Calculated properties

When a vacancy–iron defect pair (VN–FeGa) in α-GaN (charge +2, spin 2, about Cs symmetry, nucleus: Ga with 4 N at 1.92 to 1.95 Å, 3.24 Å from the atom with the most spin) is calculated with r2SCAN on HSE06 geometries, the net unpaired spin inside the atomic Voronoi polyhedron is 0.011 electrons.